DFT results

MoTeSe (space group Cm)
functional: DFT-LDA
volume: 22.5 Å³/atom

monoclinic Cd₂Ge₂AsP₃ (space group C2), -2% axial strain in the [100] direction
functional: r2SCAN+rVV10
energy relative to the unstrained cell: 2.183 meV/atom
uniaxial stress, positive in tension: -1.499 GPa